DFT results

- strontium titanate in I4/m: GGA-PBEsol cell parameter a 12.21 Å, unit cell dimension c 3.719 Å, mass per unit volume 4.395 g cm⁻³, mean nearest-neighbour distance 1.934 Å, minimum first-shell distance around Ti 1.792 Å, maximum distance from Ti to its first-shell neighbors 1.934 Å; vs measured: SrTiO3 (Pm-3m): density = 5.117 g/cm³ (single crystal)
- CuZrF6 in P-3: HSE06+D3(BJ) largest atomic spin magnetic moment 0.859 Bohr magnetons
- AgHf<sub>2</sub>N<sub>3</sub> in P-3m1: r²SCAN mean atomic volume 13 A^3/atom
- Fe<sub>9</sub>Co<sub>2</sub>Mn in P4/mmm: r²SCAN mean atomic volume 12 A^3/atom
- Mg<sub>3</sub>Hg<sub>2</sub>S<sub>4</sub>Te in Imm2: PET-OMat-S (machine-learned potential) (remark: without LO-TO splitting) top zone-centre optical mode 336 cm-1
- CsNaBr<sub>2</sub> in P4/nmm: TASK calculated lowest direct band-gap energy E<sub>dir</sub> 7.372 eV
- TiW5Ge2 in P-4m2, at 12 GPa: WC density of states within about 0.2 eV of the Fermi energy 0.420 states/eV per atom
- 4H-zinc sulfide in P6<sub>3</sub>mc, input structure in space group P63mc: HISS calculated E<sub>gap</sub> 4.0 eV; vs measured: band gap = 3.85 eV (4H)
- MoGe2 in P6222, +1.5% biaxial strain in the (0001) plane: HSE energy difference ΔE with respect to the unstrained lattice 6.901 meV atom⁻¹, mean in-plane stress (negative in compression) 4.813 GPa
- HfSnPtS<sub>6</sub> in P3m1, lattice parameters set to HfSnPtSe<sub>6</sub> values: GW (G0W0 from r²SCAN) calculated lowest direct band-gap energy E<sub>dir</sub> 2.294 eV
- Ni<sub>2</sub>CoCuIn<sub>2</sub> in P3m1, ε<sub>biax</sub> = +3% in the (0001) plane: SevenNet-l3i5 (machine-learned potential) mean atomic volume 15 A^3/atom
- Sn2Pb7Si in Cm: PET-OMAD-S (machine-learned potential) mean atomic volume 37 A^3/atom
- RuCo<sub>2</sub>NiAl<sub>4</sub> in P4/mmm, ε<sub>biax</sub> = +1.2% in the (100) plane: r²SCAN magnetic moment per atom 0.1 μB/atom
- InGaAs<sub>2</sub> in R-3m: PET-OMat-S (machine-learned potential) relative energy E<sub>rel</sub> (reference: P4/mmm ordering) -31.60 meV atom⁻¹
- NbMoMgC in P-3m1, on the lattice of NbMoInC: HSEsol calculated E<sub>gap</sub> 0.0 eV
- Cs<sub>2</sub>CrF<sub>5</sub> in P4/mmm, lattice parameters set to Cs<sub>2</sub>MoF<sub>5</sub> values: r²SCAN magnetic moment per atom 0.0 μB/atom
- hexagonal chromium disilicide, ε<sub>biax</sub> = -1.5% in the (0001) plane: HSE out-of-plane strain normal to (0001) 0.809 %
- MnGe<sub>2</sub> in I4/mmm: PBEsol+DMFT largest lasting magnetic moment of any d shell in the paramagnetic regime 1.233 Bohr magnetons, largest instantaneous d-electron local moment 2.218 Bohr magnetons, quasi-particle mass in units of the bare band mass 3.541
- MgCd2Zn3S6 in P3m1, P3m1 order with 29% unlike pairs: HSE calculated E<sub>gap</sub> 2.5 eV
- copper(II) hexafluorosilicate in P-31c, lattice parameters set to CuGeF<sub>6</sub> values: r²SCAN magnetic moment per atom 0.1 μB/atom
- CeCoAs2 in P4/nmm, on the lattice of CePdAs2: r²SCAN magnetic moment per atom 0.4 μB/atom
- TiCrP in P-62m, +2.4% biaxial strain in the (0001) plane: LAK calculated E<sub>gap</sub> 0.0 eV
- Zr2WHf2C5 in R-3m, on the lattice of Zr2WTi2C5: r²SCAN mean nearest-neighbour distance 2.227 Å, average distance from the Hf site to its 6 nearest neighbors 2.249 Å
- Sc<sub>5</sub>HfN<sub>6</sub> in C2/m, uniaxial [100] strain of -1.5%: r²SCAN density of states within about 0.4 eV of the Fermi energy 0.121 states/eV per atom, energy difference ΔE with respect to the unstrained lattice 3.590 meV atom⁻¹, σ (uniaxial, tension positive) -6.466 GPa